First-principles data

Formula & Space group & Method & Birefringence at 248 nm on HSE06's bands & Refractive index at 248 nm on HSE06's bands \\
\hline
Cu$_{2}$InAlSe$_{2}$S$_{2}$ & P1 & HSE & 0.173 & 2.95 \\